[DFT-PBEsol] IrAu2Zn6 (#12): electronic density of states near the Fermi level (within about 0.4 eV) = 0.260 states/eV per atom
[optB88-vdW] fluorite-type AuIn2: electronic density of states near the Fermi level (within about 0.4 eV) = 0.355 states/eV per atom
[HISS] Ta6Al7 (R-3m): electronic density of states near the Fermi level (within about 0.4 eV) = 0.490 states/eV per atom
[AM05] La3Pt4 (#148): electronic density of states near the Fermi level (within about 0.4 eV) = 0.500 states/eV per atom
[DFT-r2SCAN] Hf3Rh2NiInAl2 (#8), neutral aluminum-on-rhodium antisite defect (Al_Rh), supercell size: 27 atoms: electronic density of states near the Fermi level (within about 0.4 eV) = 0.370 states/eV per atom
[DFT-HSE06] LaFeIn5 (#123), indium-site magnesium (Mg_In) (12-fold site), sublattice concentration 1/20 (remark: not the ground state; doubtful: the cells may be in different spin or electronic states, so their differences needn't come from the stated change): electronic density of states near the Fermi level (within about 0.4 eV) = 0.401 states/eV per atom, spin polarization P close to the Fermi level = -3.60 %, total spin magnetic moment of the cell = 10.33 Bohr magnetons, largest local spin magnetic moment μ_spin = 2.973 Bohr magnetons
[DFT-PBEsol] ScAgGa (#157), neutral gallium vacancy defect (v_Ga), supercell size: 27 atoms: electronic density of states near the Fermi level (within about 0.4 eV) = 0.592 states/eV per atom
[DFT-r2SCAN] AuGeP2 (#122): electronic density of states near the Fermi level (within about 0.4 eV) = 0.419 states/eV per atom
[DFT-r2SCAN] Ta2Pd (#129): electronic density of states near the Fermi level (within about 0.4 eV) = 0.751 states/eV per atom
[DFT-r2SCAN] MgLa2 (#139), lanthanum-site strontium (Sr_La), sublattice concentration 1/18: electronic density of states near the Fermi level (within about 0.4 eV) = 1.171 states/eV per atom
[optB88-vdW] NbPt2 (#71), niobium-site silver (Ag_Nb), sublattice concentration 1/9: electronic density of states near the Fermi level (within about 0.4 eV) = 0.621 states/eV per atom
[HSE12] BaIr (#194), iridium-site platinum (Pt_Ir) (site 1 of 2), sublattice concentration 1/16 (remark: doubtful: the cells may differ in a second way, such as a distortion that only some of them made, so their differences needn't come from the stated change): electronic density of states near the Fermi level (within about 0.4 eV) = 0.567 states/eV per atom